First-principles data

Within derived from Eliashberg theory (on r2SCAN's linear response, with PBEsol's spin-orbit correction), Hf2Nb3Cu2 in I4/mmm, no. 139 (spin-orbit: if heavy) is found to have a μ₀H_c(0 K) of 101 mT.